Computed values

NH* on Al-terminated Al3Ti(110) was studied in RPBE//rev-vdW-DF2 (remark: the same calculation in rev-vdW-DF2 missed its lab check), where its formation energy ΔEf with respect to gaseous NH3 and H2 equals -0.58 eV. w-BeO:Mg with Mg at 8.33% of cation sites (stress-free, one quasi-random Be44Mg4O48 cell, single domain) was studied in r2SCAN+rVV10 (remark: not checked against measurements), where its elastic tensor component C11 equals 412 GPa, its elastic tensor component C12 equals 132 GPa, its elastic tensor component C13 equals 105 GPa, its elastic tensor component C33 equals 418 GPa and its elastic tensor component C44 equals 133 GPa. OH⁻-induced splitting of Sn(OH)2F-OSn(OH)3 (SnO2 model cluster) at its Sn–O bond under aqueous conditions (3 further explicit waters, etchant at 1 mol/L, hydrolysis) was studied in PBE0-D3(BJ)/SMD//B3LYP-D4 (remark: this method missed its lab check; the metal has fewer neighbors than in many solids, so may react far more easily than its film; the metal may hold too few waters; ωB97M-V's barriers on metals are below measured ones; forms with a further bridge, which can be much lower, were left out), where its Gibbs free energy barrier at 25 °C (largest rise from the reactants or any preceding minimum) equals 42.2 kJ/mol and its decadic logarithm of the Eyring–Polanyi rate per bond in s⁻¹ at 25 °C with etchant at 1 mol dm⁻³ equals 5.4. benzotriazole adsorbed on β-Si3N4(0001) with 6.0 F and 6.0 NH per nm² (coverage 0.67 per nm², intact) was studied in HSE06-D3//r2SCAN+rVV10 (remark: not checked against measurements), where its adsorption energy, defined as E(adsorbate/surface) − E(surface) − E(free adsorbate) equals -0.72 eV. MoOBr4 bound to the silicon-terminated (10-11) face of hexagonal-phase MoSi2 was studied in RPBE//rev-vdW-DF2 (remark: the same calculation in rev-vdW-DF2 missed its lab check on binding energies; the surface itself rearranges), where its G_ads (harmonic), 10 Pa, 200 °C equals -0.03 eV, its G_ads (harmonic), 10 Pa, 300 °C equals 0.26 eV and its G_ads (harmonic), 10 Pa, 400 °C equals 0.55 eV. The removal of one surface atom as CuH(g) on clean Cu(110) surface after uptake of 22.3 H atoms/nm² (0.72 nm² cell) was studied in rev-vdW-DF2//r2SCAN+rVV10 (remark: not checked against measurements; an upper bound), where its lowest removal energy found among the sites, with any ligands supplied by the surface equals 3.06 eV. Within r2SCAN meta-GGA, Ga at the Σ5 (310)[001] symmetric tilt grain boundary in fcc Ag (one solute atom per 1.07 nm²) (remark: only its sign was checked against measurements) is found to have a Rice-Wang change in cleavage work per impurity atom (negative when embrittling), impurity at its minimum-energy site on either cleaved surface of 0.00 eV and an areal change in separation energy caused by the solute, for the most favorable site on either fracture surface of 0.00 J/m^2. Within rev-vdW-DF2//r2SCAN+rVV10, the etch step *AlF + HCl(g) → *AlF-Cl + H (on 1 N) (HCl splitting its H-Cl bond) on AlN(10-10), with one F on each top Al and one H on each top N (0.93 nm² cell) (remark: not checked against measurements) is found to have a ΔE_ads prior to reaction (< 0 when bound) of -0.39 eV and a ΔE_rxn from isolated reactants to product of 0.66 eV. Within r2SCAN meta-GGA, an O atom (bonded to 4 In and 1 Zn; 2.96 Å from the defect) at interstitial H (charge +1; as a hydroxyl; nearest metals In at 2.4 Å, Zn at 2.5 Å, In at 2.6 Å, Zn at 2.9 Å and In at 3.2 Å) in amorphous InZnO_x (In/Zn = 5/1) (remark: such values missed their lab check; a learned potential made the glass) is found to have a ¹⁷O quadrupolar coupling constant C_Q of 1.12 MHz and an asymmetry ηQ of the quadrupole coupling tensor of 0.49. The etch step *PtCl2 + *Cl → PtCl3(g) (the Pt is an adatom, and takes Cl from the terrace) on Pt(111) at a terrace loading of 3.7 Cl/nm² (1.07 nm² cell) was studied in RPBE//r2SCAN+rVV10 (remark: not checked against measurements; its electronic state is in doubt; the open-shell product is less sure), where its overall energy barrier, desorption included (largest energy rise from any state to any later state) equals 2.15 eV. Within a collision-limit estimate on ωB97M-V//PBE0-D3(BJ), the gas-phase reaction WCl5(OMe2) → WCl5 + Me2O (remark: not checked against measurements; spin-orbit coupling is treated only roughly) is found to have a log10(k∞,max/s⁻¹) at 200 °C of 9.3, a log10(k∞,max/s⁻¹) at 300 °C of 10.7 and a log10(k∞,max/s⁻¹) at 400 °C of 11.7. SiGe (F-43m) with 6.25% of the Ge atoms replaced by Sb (1.5×10²¹ cm⁻³) (ordered alloy, periodic array of neutral dopants, at the undoped r2SCAN lattice, no spin-orbit coupling) was studied in LAK on r2SCAN geometries (remark: not checked against measurements; the sampled k-points may miss some valleys), where its Fermi level relative to the conduction band minimum of the undoped host at the same electron concentration with a jellium background equals 0.348 eV. A Zn atom (neighbours O at 1.91, 1.98 and 2.11 Å; nearest metal Ga at 3.05 Å; 2.01 Å from the defect) at an O vacancy (charge +1; the missing O was bonded to 1 Ga and 2 Zn; nearest metals Ga at 1.7 Å, Zn at 2.0 Å, Zn at 2.3 Å, Ga at 3.2 Å and Ga at 3.5 Å) in amorphous GaZnO_x (Ga/Zn = 1/2) was studied in r2SCAN meta-GGA (remark: not checked against measurements; a learned potential made the glass; the isotropic part lacks core polarization; this form is never the stable one in HSE06), where its isotropic part of the ⁶⁷Zn hyperfine interaction equals 124 MHz, its principal ⁶⁷Zn HFCC (smallest in magnitude) equals 117 MHz, its ⁶⁷Zn hyperfine coupling Ayy (intermediate-magnitude principal value) equals 119 MHz and its largest-magnitude principal value of the ⁶⁷Zn hyperfine tensor equals 135 MHz. Within HSE06 hybrid DFT, a V_O centre in the near-interface region of the SiO2/4H-SiC(1-100) system (4.6 Å into the amorphous SiO2 from interface 2, at a site bonded to 2 Si) (remark: one site in one model) is found to have a net magnetic moment (spin only) in charge state -1 of 1 μB, a d(Si–Si), shortest across the vacancy in the -1 charge state of 3.70 angstrom and a highest Hirshfeld atomic spin density, on Si, q = -1 of 0.40 μB. Oxygen trapped by the aluminum vacancy in scandium trialuminide (Pm-3m) (O next to 3 Al and 2 Sc) was studied in r2SCAN meta-GGA, where its d_min(O-Al) equals 1.92 angstrom, its d_min(O-Sc) equals 2.17 angstrom, its O distance to the closest unrelaxed Al site (occupied sites only) equals 1.87 angstrom and its d(O–nearest vacant Al site) equals 2.2 angstrom. The V_{O}–V_{O} complex in m-hafnium(IV) oxide (charge -1, spin 1/2, on the O site with 4 Hf at a mean 2.20 Å and the O site with 4 Hf at a mean 2.20 Å, about Ci symmetry, nucleus: Hf with 5 O at 2.05 to 2.25 Å, with the most spin, mean of 2 alike) was studied in PBEsol on HSE06 geometries, where its spin density integrated over the atom's Voronoi cell equals 0.245 electrons. Co on Ga's site in wurtzite GaN (P63mc) (charge -1, spin 3/2, about C3v symmetry, nucleus: Ga with 4 N at 1.91 to 1.96 Å, 3.18 Å from the atom with the most spin, mean of 6 alike) was studied in r2SCAN on HSE06 geometries, where its e²qQ/h for ⁶⁹Ga equals -12.5 MHz and its spin density integrated over the atom's Voronoi cell equals 0.005 electrons. Within r2SCAN on r2SCAN+rVV10 geometries, one Ar atom in amorphous SiO2 with one OH group per six Si atoms (Si36O75H6 model) (at one cell's lowest site, centred 3.29 Å from the nearest atom of the undisturbed glass, closest contact Ar to O 3.30 Å) (remark: not checked against measurements; the glass is a bond-switching model) is found to have an E(host + dissolved gas) − E(host) − E(free gas) of -0.07 eV. The band of the symmetric N-H stretch of NH2 bonded to Si (one mode per cell) at the reacting site after the step NH3(g) → NH2* + H* (at the two atoms of one dimer (bare Si and bare Si)) on pristine Si(001)(2×1) (2.4 nm² cell) was studied in r2SCAN+rVV10 (remark: not checked against measurements; this method's intensities are noisy on Si and Ge, and weak ones by twofold or more; the product may have lower forms), where its absolute IR intensity A per cell (E-field perpendicular to the surface) equals 3.6 km/mol. Within transition-state theory on HSE06-D3(BJ)//r2SCAN+rVV10, (benzene)(1,3-cyclohexadiene)ruthenium adsorbed on amorphous Ta2O5 with 4.7 OH per nm² (1.27 nm² cell) (remark: not checked against measurements; one patch of a glass that a learned potential made; the slab has a lower form) is found to have an activation energy of non-dissociative desorption at 250 °C (Arrhenius) of 1.36 eV, a log10 of the first-order rate constant for molecular desorption in s⁻¹ at 150 °C of 1.9, a log10 of the first-order rate constant for molecular desorption in s⁻¹ at 250 °C of 5.0, a log10 of the first-order rate constant for molecular desorption in s⁻¹ at 350 °C of 7.1 and a log10 of the first-order rate constant for molecular desorption in s⁻¹ at 450 °C of 8.6. Within transition-state theory on rev-vdW-DF2//r2SCAN+rVV10, the reaction [C4H9O3P]H* + HfCl4 → [C4H9O3P]HfCl3* + HCl at a full inhibitor layer of butylphosphonic acid (bound by BuPO3H2 → PC4H10O3* + ½ H2; 5.6 per nm²), less one molecule per cell, on bare TiN(100) (1.78 nm² cell, gas at 10 Pa) (remark: not checked against measurements; an unconfirmed saddle; the separated products may be too high; with estimated vibrations) is found to have a log10 of net reaction events per site per second at 150 °C, disregarding competing reactions of -19.4, a log10 of net reaction events per site per second at 250 °C, disregarding competing reactions of -15.9 and a log10 of net reaction events per site per second at 350 °C, disregarding competing reactions of -13.5. Within harmonic transition-state theory on optB88-vdW//rev-vdW-DF2, CH3CH2CH3(ads) → CH3CH2CH2(ads) + H(ads) on CoAl(110) with mixed Al/Co termination (remark: the same calculation in rev-vdW-DF2 missed its lab check on barriers) is found to have a log10 k_fwd (s⁻¹) at 200 °C of 5.5, a log10 k_fwd (s⁻¹) at 300 °C of 6.6, a log10 k_fwd (s⁻¹) at 400 °C of 7.4, a base-10 logarithm of the per-site reverse rate constant in s⁻¹ at 300 °C and unit coverages of 5.8 and a log₁₀ of the surface reaction probability per collision from the gas phase at 300 °C of -5.2. An O atom (neighbours Ga at 1.83 Å (which has 3 O), Zn at 2.17 Å (4 O), In at 2.21 Å (5 O), In at 2.22 Å (6 O); 3.08 Å from the defect) at an O vacancy (charge +1; the missing O was bonded to 1 In, 1 Ga and 2 Zn; nearest metals Ga at 1.7 Å, Zn at 2.1 Å, Zn at 2.2 Å, In at 2.4 Å and Zn at 3.5 Å) in amorphous phase of In-Ga-Zn-O with 4:2:3 cation stoichiometry was studied in LAK on r2SCAN geometries (remark: a learned potential made the glass; this form is never the stable one in HSE06), where its atomic s spin population ρs in the PAW sphere equals 0.004 electrons and its p-orbital spin population in the atom's PAW sphere equals 0.058 electrons. Sc_{Zr} in zirconium(IV) silicate (I41/amd) (with the pure elements as reservoirs) was studied in r2SCAN with HSE06 band edges (remark: not checked against measurements), where its E_form (EF at midgap) equals 0.90 eV and its ground-state defect charge for EF − EV = Eg/2 equals -1 e.